Simulation summary

| compound | space group | case | theory | remark | result |
|---|---|---|---|---|---|
| W₃TiS₆Se₂ | P3m1, no. 156 | - | PBE | doubtful: it includes the strain energy of another functional's geometry | heat of formation -0.84 eV atom⁻¹ |
| ordered Ge₀.₅Si₀.₅SSe | C2, no. 5 | +1% uniaxial strain along [001] | LDA | - | static dielectric constant 9.9 |
| BN | P-6m2 | +1.5% biaxial strain in the (0001) plane | rev-vdW-DF2 | - | εzz (z normal to the (0001) plane) 0.046 % |
| ordered Mg₀.₂₅Zn₀.₇₅Fe₂O₄ | P-4m2, no. 115 | - | r²SCAN | - | magnetic moment per atom 0.00 Bohr magnetons per atom |